| compound | system | method | remark | result |
|---|---|---|---|---|
| an O vacancy with added N near the interface of amorphous Al2O3 on amorphous In3GaZn2O8 | 2.6 Å into the amorphous In3GaZn2O8 from interface 1 | HISS | one site in one model; the defect moves or rebonds away from this site; includes a wider rearrangement of the stack; an unsure charge correction; the same calculation in HSE06 missed its lab check | defect level (+5/+4) above EV of a-In3GaZn2O8 1.96 eV |
| iron substituting for indium near the interface of amorphous HfO2 on amorphous In3GaZn2O8 | within a-In3GaZn2O8, 0.7 Å beyond interface 2, first shell of 6 O | r2SCAN meta-GGA | one site in one model; one charge is only metastable; the glass itself may hold the carrier | defect level (0/-1) above EV of a-In3GaZn2O8 2.14 eV |